ordered Au₄Sn₀.₅Si₀.₅ (P4̄2m) by vdW-DF3-opt1 (remark: doubtful: the cell and its end members may not have kept one structure) => energy of mixing from Au4Si and Au4Sn in the I-42m structure 8.374 meV/atom